Computed values

DFT (r2SCAN) predicts that a neutral Mg interstitial in Ba2Mg3Al (R-3m) (24-atom cell) has a maximum host-atom displacement of 1.137 angstrom.
hybrid DFT (HSE06) predicts that the (0001) surface of NbNi3 (P63/mmc) (4.3 Å film) has a calculated band gap of 0.00 eV.
TPSS predicts that a phosphorus dopant on a selenium site (P_Se) in Sn3SeTe2 (P-3m1) (1 out of 4) (remark: doubtful: it includes the strain energy of another functional's geometry) has a substitution energy E_sub of 1.08 eV.
LDA+SOC gives the (101) Fe5Al4Si surface (P4/mmm) (5.5-Å-thick slab) (remark: doubtful: it includes the strain energy of another functional's geometry) a surface energy σ of 2.91 J m-2.
hybrid DFT (HSE06) predicts that Sc4Al3N7 (Cm) has a calculated widest band gap in the vicinity of the Fermi level of 1.644 eV and a calculated ε(lowest unoccupied) − ε(highest occupied) of 1.644 eV.
DFT (PBEsol) gives Sn substituting for Zn in Sc2ZnAl3 (P63/mmc) (1 in 6) a D(E) averaged from about 0.4 eV below to about 0.4 eV above E_F of 0.661 states/eV per atom.
DFT (LDA) predicts that the (110) Sc2CoGa surface (Fm-3m) (9.0-Å-thick slab) (remark: not the ground state; doubtful: it includes the strain energy of another functional's geometry) has a surface energy σ of 1.41 J m-2.
DFT (r2SCAN) gives a magnesium dopant on a gold site (Mg_Au) in A15 Ta3Au (1 out of 8) a D(E) averaged from about 0.4 eV below to about 0.4 eV above E_F of 0.983 states/eV per atom.
DFT (PBEsol) gives the (100) Sc2MnRh3 surface (Cmmm) (4.4-Å-thick slab) a WF of 4.15 eV.
DD-r2SCANH predicts that Fr3Cu3As2 (R-3m) has a calculated widest band gap in the vicinity of the Fermi level of 2.281 eV and a calculated ε(lowest unoccupied) − ε(highest occupied) of 2.281 eV.
DFT (PBEsol) predicts that VIrCoGa (F-43m) has a D(E) averaged from about 0.4 eV below to about 0.4 eV above E_F of 0.624 states/eV per atom, a spin polarization ratio near the Fermi energy of 70.39 % and a maximum spin magnetic moment on a single atom of 1.329 μB.
DFT (PBEsol) gives TlO3Cl (R3m) a CBM effective mass of 0.64 m_0.
DFT (PBEsol) gives a neutral oxygen interstitial (O_i) in TaPd6Al (P4/mmm) (pure-element reservoirs, 32-atom supercell) a formation energy E_f of 0.16 eV.
DFT (r2SCAN) predicts that a neutral vacancy on the barium sublattice (V_Ba) (8-fold site) in Ba6Ni5O15 (R32) (pure-element reservoirs, 26-atom supercell) (remark: doubtful) has a formation energy E_f of 7.75 eV.
hybrid DFT (HSE06) predicts that In2AlTe4 (I-42m) has a D(E) averaged from about 0.4 eV below to about 0.4 eV above E_F of 0.265 states/eV per atom.
DFT (PBEsol) predicts that ZrPdAg (P6_3/mmc) has a D(E) averaged from about 0.4 eV below to about 0.4 eV above E_F of 0.685 states/eV per atom.
DFT (r2SCAN) gives the (010) RaAg2SiSe4 surface (I222) (10.9-Å-thick slab) an E_vac − E_CBM of 3.55 eV.
DFT (LDA) predicts that ordered HgS0.5Se0.5 (I-42d) (remark: doubtful: it includes the strain energy of another functional's geometry) has an E_form of -0.23 eV per atom.
DFT (PBEsol) predicts that a (100) film of Ag2Sn (about 7 Å thick, with Zr for the outermost Sn) (remark: doubtful) has a D(E) averaged from about 0.2 eV below to about 0.2 eV above E_F of 0.790 states/eV per atom.
MACE-MPA-0 (machine-learned potential) predicts that HfCoSi (I4/mmm) has a VRH shear modulus G of 85.14 GPa, an aggregate Young's modulus Y (VRH) of 216.1 GPa, an elastic constant C11 of 227.4 GPa, an elastic constant C12 of 102.0 GPa, an elastic constant C13 of 122.4 GPa and an elastic constant C33 of 261.7 GPa.
SevenNet-l3i5 (machine-learned potential) predicts that a neutral vacancy on the sulfur sublattice (V_S) in YSO (Cmce) (pure-element reservoirs, 36-atom supercell) has a formation energy E_f of 0.00 eV.
optB88-vdW predicts that Cu2Ag2TiTe4 (C2) (remark: doubtful) has a hole conductivity effective mass (directional harmonic mean) of 0.647 m_0.
DFT (r2SCAN) predicts that a neutral native lanthanum interstitial (La_i) in La6IrO12 (R-3) (pure-element reservoirs, 38-atom supercell) (remark: doubtful: the run may have ended in a false, metastable or unconverged electronic or spin state) has a formation energy E_f of -3.61 eV.
DFT (r2SCAN) gives a phosphorus dopant on an oxygen site (P_O) (next to 4 Sn) in a sheet of Sn3CuO4 (1 out of 16) an a-axis lattice constant of 3.894 angstrom, a unit-cell parameter b of 7.481 angstrom, a geometric thickness (center to center of the outermost atoms) of 2.601 angstrom, a mean distance between the dopant and its 4 nearest neighbours of 2.578 angstrom and a ΔA_atom/A_atom of 2.376 %.